formula	symmetry	theory	result
CaLa4Mg2	R-3m	DFT-r2SCAN	colour CIELAB (L*) 86; colour CIELAB (a*) -2; colour CIELAB (b*) 4; colour CIELAB (C*) 4
rhombohedral Mg2Pd4AuSb	R-3m	DFT-r2SCAN	interband ε2 (3 eV) 9.0; interband ε2 (5 eV) 5.5
ScCuIn	Pmma	DFT-r2SCAN	unscreened plasma energy of free electrons 3.09 eV; least unscreened plasma energy over polarisations 1.30 eV; lowest plasmon 12.73 eV; plasmonic quality −ε1/ε2 at 633 nm 0.14; sunlight absorbed by an opaque piece 41 %; daylight through a 10 nm film 25 %
trigonal GdMg2MnH8	P-3m1	DFT-r2SCAN	energy of formation -0.39 eV/atom